Ta$_{2}$NbWC$_{4}$(11$\bar{2}$0) slab (R3m), 4.7 Å film by r2SCAN => surface energy per unit area 3.24 J/m²